Formula & Symmetry & Theory & Total magnetic moment per atom [μ_B/atom] \\
\hline
orthorhombic As2 Cr1 Rh1 & Pmc21 & DFT (r2SCAN) & 0.61 \\